Computed values

Formula & Space group & System & Method & Result \\
\hline
Nb2Se3Te & P-6m2 & - & rVV10 & average DOS within approximately ±0.4 eV of the Fermi level 0.825 states/eV per atom \\
Sr2Ru2NiIrAs4 & C222 & -3.6% biaxial strain in the (010) plane, other dimensions held & rev-vdW-DF2 & average DOS within approximately ±0.2 eV of the Fermi level 0.497 states/eV per atom; E$_{strain}$ 38.11 meV atom⁻¹; average in-plane stress (tensile positive) -9.578 GPa \\
Al6As5Sb & Pmm2 & - & PET-OMat-S+D3(BJ) (machine-learned potential) & B$_0$ 69 GPa \\
Ta$_3$NaK$_2$O$_9$ & P$\bar{3}$m1, #164 & - & HISS+SOC & calculated VBM–CBM gap 4.31 eV \\